Simulation summary

C24H22Cl2CoN6O2 (P-1, triclinic)
functional: r2SCAN+rVV10
K/G: 2.04
compressional wave velocity: 3.68 km/s
speed of sound (transverse waves): 2.00 km/s
Debye-averaged speed of sound: 2.23 km/s
Debye temperature θD: 308 K
glass limit of κ_lat: 0.92 W/mK

YSc3 (Imm2, orthorhombic)
functional: r2SCAN meta-GGA
Y 4d partial density of states at the Fermi level per eV per Y atom: 0.74
Sc 3d partial density of states at the Fermi level per eV per Sc atom: 0.76

Y2NiRhAl (Imm2, orthorhombic)
functional: r2SCAN meta-GGA
remark: metallic, and in good metals electrons carry most of the heat
K/G: 3.07
compressional wave velocity: 4.89 km/s
speed of sound (transverse waves): 2.33 km/s
Debye-averaged speed of sound: 2.62 km/s
Debye temperature θD: 290 K
glass limit of κ_lat: 0.74 W/mK

ZrVCo2 (Pnma, orthorhombic)
functional: r2SCAN meta-GGA
net magnetization: 0.00 μB per atom

Zr2Ni2Sn (Cmmm, orthorhombic)
functional: r2SCAN meta-GGA
worst-axis ρ0λ: 30.7 ×10⁻¹⁶ Ω m²

ScNb3S6 (P6_322, hexagonal)
functional: r2SCAN meta-GGA
bulk modulus: 94 GPa

Sc3Ni4As4 (Pm, monoclinic)
functional: r2SCAN meta-GGA
density of states at the Fermi level: 0.63 per eV per atom

RbNbTeO6 (Imma, orthorhombic)
functional: r2SCAN meta-GGA
5p orbital population per Te atom (occupied states): 1.2
DOS-weighted average of E − E_VBM over occupied Te 5p states: -5.53 eV
2p orbital population per O atom (occupied states): 5.0
DOS-weighted average of E − E_VBM over occupied O 2p states: -2.17 eV

KLaSi(CN2)4 (P21212)
functional: r2SCAN meta-GGA
dE_g/dP: 90.5 meV/GPa
calculated band gap volume deformation potential: -3.20 eV
bulk modulus of elasticity: 35.3 GPa

Co2Ge3O8 (C2/m, monoclinic)
functional: r2SCAN+U
second-order elastic constant C46: -12.8 GPa

Na2Tl2B10O17 (C2/c, monoclinic)
functional: r2SCAN meta-GGA
conduction-band effective mass: 3.20 mₑ

AgInSiSe4 (I-4)
functional: r2SCAN+rVV10
formation energy: -0.52 eV/atom

Ca2GaBr (P2_1/m, monoclinic)
functional: r2SCAN+rVV10
density of states at the Fermi level: 0.13 per eV per atom

Rb2PtTeSe (Imm2, orthorhombic)
functional: r2SCAN+rVV10
atomic volume: 31.5 Å3/atom

CrMn3Ni12 (P4/mmm, tetragonal)
functional: r2SCAN meta-GGA
net magnetization: 1.32 T
spin polarisation at the Fermi level: 0.0 %

RuIrTe4 (P2/m, monoclinic)
functional: r2SCAN meta-GGA
intraband plasma frequency: 3.09 eV
vF,rms: 3.71 ×10⁵ m/s
product of resistivity and mean free path: 20.3 ×10⁻¹⁶ Ω m²
lowest plasma frequency ωp: 2.86 eV
plasma frequency along the direction where it is highest: 3.39 eV
product of resistivity and electron mean free path along the most favourable axis: 18.3 ×10⁻¹⁶ Ω m²